DFT results

Zn2SSe in P63mc was studied in GGA-PBEsol, where its calculated direct gap Eg,dir equals 1.437 eV.
CoPdNi4 in Cmmm, No. 65 was studied in LDA, where its calculated bandgap energy equals 0.0 eV.
Within revTPSS, LaYO4 in Cm, No. 8 is found to have a calculated bandgap energy of 3.6 eV.
Within GGA-PBEsol, NbWRhCu in Pmm2 is found to have a softest optical mode frequency at q = 0 (negative if unstable) of 72.53 cm⁻¹.
Within LDA, In2CO in R-3m, No. 166 is found to have a softest optical mode frequency at q = 0 (negative if unstable) of 46.72 cm⁻¹.
Ba2InO3F in P4/nmm, No. 129 ((001) plane strained biaxially by -2%) was studied in r²SCAN, where its total (electronic + ionic) dielectric constant equals 18.
Mg2RhAl3 in R-3m, No. 166 was studied in r²SCAN, where its e-ph resistivity at 300 K (I ∥ ab) equals 14.20 micro-ohm cm, its ρph(300 K) along c equals 12.21 micro-ohm cm, its λ equals 0.321 and its electron mean free path at 300 K equals 12.83 nm.
TiBiS2 in P-6m2, No. 187 was studied in PET-OMat-S (machine-learned potential), where its cell volume per atom equals 22 Å³/atom.
Within r²SCAN, magnesium molybdate (MgMoO4) in I41/a, No. 88 (remark: doubtful) is found to have a harmonic mean of the directional hole effective masses of 1.795 m_e.
Within r²SCAN, Ca2ZnTe3 in P-3m1 is found to have an average electron effective mass of 0.37 m_e.
Within r2SCAN+SOC, NbV5Ir2 in P-4m2, No. 115 is found to have a density of states within about 0.4 eV of the Fermi energy of 0.749 states/eV per atom and an alloy formation enthalpy from the Pm-3n parent compounds Nb3Ir and V3Ir of 40.06 meV/atom.
Within GGA-PBEsol, Al4P3N in R3m, No. 160 is found to have a vt (polycrystal) of 4.194 km s⁻¹ and an elastic Debye temperature θD of 534.7 K.